First-principles data

Crystal  Case  Method  Remark  Fermi level, counted upwards from the conduction band minimum, at which the ion takes two electrons and parts into a neutral O vacancy and a distant ion (charge +1) [eV]
F_O in a-InGaZnO$_{4}$  O site, original bond lengths Ga–O 1.90 Å, Zn–O 2.13 Å, In–O 2.18 and 2.25 Å  HSE06 (relaxed in HSE06)  a learned potential made the glass; not checked against measurements; one site in one model  0.60
one F atom replacing one O atom in amorphous In-Ga-Zn oxide (In:Ga:Zn atomic ratio 1:1:2)  O site, defect-free cell: d(O–In) = 2.04, 2.17 Å, d(O–Zn) = 2.07, 2.10 Å  HSE06  a learned potential made the glass; not checked against measurements; one site in one model  0.24
one F atom replacing one O atom in amorphous In-Ga-Zn oxide (In:Ga:Zn atomic ratio 1:1:4)  averaged over sites  r²SCAN  a learned potential made the glass; not checked against measurements; the sites that gave a value needn't be typical  0.73
one F atom replacing one O atom in amorphous In-Ga-Zn oxide (In:Ga:Zn atomic ratio 1:3:6)  site: O, original bond lengths: O–Ga 1.87 and 1.95 Å, O–Zn 1.99 and 2.33 Å  HSE06  a learned potential made the glass; not checked against measurements; one site in one model  0.39
Cl on O's site in amorphous In-Ga-Zn oxide (In:Ga:Zn = 4:2:3)  at an O site originally bonded to Ga at 1.89 Å, Ga at 1.92 Å, In at 2.29 Å, In at 2.30 Å  HISS  a learned potential made the glass; not checked against measurements; one site in one model; may include the glass's own relaxation  0.34
substitutional F on the O site in amorphous In-Zn-O (In:Zn = 1:3)  O site, d(O–Zn) = 1.98, 2.03, 2.04 Å and d(O–In) = 2.06 Å in the defect-free cell  r²SCAN  a learned potential made the glass; not checked against measurements; one site in one model  1.07
one F atom replacing one O atom in amorphous In-Ga-Zn oxide (In:Ga:Zn atomic ratio 5:1:6)  O site, defect-free cell: d(O–In) = 2.03, 2.09 Å, d(O–Zn) = 2.05, 2.44 Å  DD-PBE0  a learned potential made the glass; not checked against measurements; one site in one model  0.04